## LiHoCdP2 (P3m1, trigonal)
r2SCAN results
remark: 4f moments left out
magnetization M: 0.0 μB per atom

## BeCN2 (Pnma)
r2SCAN results
bulk modulus B_0: 192 GPa

## LaTaCuSi (Pmmm)
r2SCAN results
mass density: 8.39 g cm⁻³
formation energy ΔE_cp relative to the most competing phases: 62 meV atom⁻¹
cohesive energy E_c: 5.58 eV atom⁻¹
N(E_F): 0.62 per eV per atom

## YPS4 (P21/c)
r²SCAN+rVV10 results
magnetization M: 0.0 μB per atom

## TcMn4Os3 (P-6m2), double counting: fixed, kelvin: 600
PBEsol+DMFT at 600 K with a fixed double counting results
magnetic-ion share of the DMFT DOS at the gap edge where that share is smaller (0 if gapless or if a wide band sets the gap): 0.00 %

## W2RuSi3 (P4mm)
r2SCAN results
V/N: 14 Å³ per atom

## HfGe4Bi5 (Pmm2)
r²SCAN+rVV10 results
magnetization M: 0.0 μB per atom

## NH4CrCl3 (Cc, monoclinic)
r²SCAN+rVV10 results
magnetization M: 0.0 μB per atom

## YNiRuIrPdZn (Cm, monoclinic)
r2SCAN results
mass density: 11.06 g cm⁻³
formation energy ΔE_cp relative to the most competing phases: 77 meV atom⁻¹
cohesive energy E_c: 5.09 eV atom⁻¹
N(E_F): 0.69 per eV per atom

## Mn2CN (P-4m2, tetragonal), double counting: fixed, bands: pbesol, kelvin: 600
PBEsol+DMFT at 600 K with a fixed double counting results
magnetic-ion share of the DMFT DOS at the gap edge where that share is smaller (0 if gapless or if a wide band sets the gap): 0.00 %
mean persistent Mn moment (DMFT): 1.64 μ_B

## Mg4(BN2)(CN2)2F (P21/m)
r²SCAN+rVV10 results
bulk modulus B_0: 92 GPa

## boron arsenate (Cc, monoclinic)
HSE06 results
calculated energy band gap: 6.8 eV

## YMnNi (Imma, orthorhombic)
r2SCAN results
highest magnetic moment on any atom: 3.47 μ_B
volume magnetization μ_0M: 0.73 T
Fermi-level spin polarization magnitude: 25 %
energetic preference for ferromagnetism over the lowest-lying alternative ordering: 79 meV per magnetic atom

## Gd3Sc5O12 (Ia-3d, cubic)
r2SCAN results
remark: the magnetic order is undecided
highest magnetic moment on any atom: 6.90 μ_B
volume magnetization μ_0M: 0.00 T
energetic preference for ferromagnetism over the lowest-lying alternative ordering: 0.0 meV per magnetic atom

## Li14ZnSn (P4/mmm, tetragonal)
HSE06 results
calculated energy band gap: 0.0 eV

## NaNbN2 (R-3m, rhombohedral)
HSE06 results
formation enthalpy: -0.8 eV atom⁻¹

## Fe4CoAl4Si (Pm)
r2SCAN results
formation enthalpy: -0.3 eV atom⁻¹

## Pd2ScO4 (I41/a)
r2SCAN results
formation enthalpy: -1.7 eV atom⁻¹

## Li2Mn2GeO5 (Imm2, orthorhombic)
r2SCAN results
formation enthalpy: -2.0 eV atom⁻¹

## Bi2SbSe5 (P2/m)
r²SCAN+rVV10 results
V/N: 29 Å³ per atom

## Hf3Si (I-4, tetragonal)
r2SCAN results
bulk modulus B_0: 130 GPa

## CsInPo2 (I4/mcm, tetragonal)
r²SCAN+rVV10 results
G: 10 GPa
Young modulus: 26 GPa

## ZrVTe4 (I4/mmm, tetragonal)
r²SCAN+rVV10 results
formation enthalpy: -0.5 eV atom⁻¹

## MgW2O6 (Pmn21, orthorhombic)
r²SCAN+U results
G: 82 GPa
Young modulus: 206 GPa